Calculated properties

When the etch step (*O)(*Si)(*SiCl)SiCl + Cl2(g) → (*O)(*Si)SiCl2 + *SiCl2 (Cl2 breaking the Si-Si dimer bond; O inserted in one of its back bonds) on Si(100)(2×1) with two Cl atoms per dimer (one on each Si) (cell area 1.18 nm²) is calculated with r²SCAN+rVV10 (remark: not checked against measurements; the molecule's second half may instead land elsewhere or escape), the reaction energy (from the separated reactants to the product) is -2.37 eV.
When the decomposition of the IrH adsorbate to Ir and H adatoms on iridium (111) is calculated with optB88-vdW//rev-vdW-DF2 (remark: this method puts whole depositions too far uphill), the reaction energy (each species adsorbed separately) is 0.06 eV.
We ran r²SCAN+rVV10//rev-vdW-DF2 on the elementary step CH2CHO* + * → CH2CO* + H* on Cu(111) (remark: not checked against measurements) and found that its reaction energy (each species adsorbed separately) is 0.86 eV.
When the reaction TaF2* → TaF* + F* on Si-terminated TaSi2(10-12) is calculated with optB88-vdW//rev-vdW-DF2 (remark: this method puts whole depositions too far uphill), the reaction energy (each species adsorbed separately) is -0.11 eV.